Simulation summary

[ωB97M-V/C-PCM//B3LYP-D4] aqueous oxidation of the Ge-Ge bond of GeH2(GeH3)-GeH3 (a cluster model of germanium) by H2O2 with F⁻, 3 additional explicit water molecules, 1 M preassociated etchant, single-step oxidation (remark: this method missed its lab check; probably too high, as this functional overestimates saddles with a long O-O bond): Gibbs energy of the transition state relative to the separated reactants (2 Ge-O bonds form, Ge-Ge breaks, O-O breaks and 2 H transfers, 25 °C) = 182.5 kJ/mol
[LC-ωPBE-D3(BJ)/SMD//B3LYP-D4] Zr–N hydrolysis step in wet etching of surface-oxidized zirconium nitride by pure water (Zr(OH)₃-NHZr(OH)₃ cluster), hydrolysis pathway, in pure water, 3 extra water molecules treated explicitly (remark: this method missed its lab check; no saddle was found, so a constrained structure stands in for it; includes the metal's uptake of water; the metal may hold too few waters; forms with a further bridge, which can be much lower, were left out): Gibbs energy of the transition state relative to the separated reactants (Zr-N breaks, 25 °C) = -90.0 kJ/mol